Calculated properties

- SiHCl3 adsorbed on Si(110), with one H on each top Si atom, coverage 0.80 per nm², intact: r2SCAN+rVV10 nearest nonbonded approach of adsorbate Cl to surface H 3.08 Å, maximum adsorption-induced Si–Cl bond length change 0.001 Å, maximum adsorption-induced Si–H bond length change 0.000 Å